With PBEsol on r2SCAN+rVV10 geometries, we obtain for a Pca2_1 ZrO₂ (010) slab in vacuum (2 cation layers) (polar axis along c, 2 H₂O adsorbed on each surface per 27 Å² cell) (remark: the same calculation in r2SCAN+rVV10 missed its lab check) a surface energy (mean of both faces, relative to the crystal and free H2O at 0 K) of -0.14 J/m². With one-shot HSE06 on r2SCAN+rVV10 orbitals and geometries, we obtain for a free-standing (112) film of 12 cation layers cut from tetragonal (P42/nmc) HfO2 (indexed on a 3.6 × 3.6 × 5.2 Å cell, bare, held to its symmetry) (remark: not checked against measurements; keeps its phase only while its symmetry is held) a surface energy (mean of both faces) of 1.70 J/m² and an energy relative to the bulk monoclinic (P21/c) phase of 476.4 meV per cation. Calculations on a free-standing (010) film of 6 cation layers cut from polar orthorhombic (Pca21) Hf0.5Zr0.5O2 (polar axis c, Hf and Zr in alternate planes, with 2 H2O taken up on each face per 27 Å² cell) with LDA on r2SCAN+rVV10 geometries (remark: the same calculation in r2SCAN+rVV10 missed its lab check) yield a surface energy (mean of both faces, relative to the crystal and free H2O at 0 K) of -0.42 J/m² and an energy change from the bare film (per H2O taken up, negative if favorable) of -2.030 eV.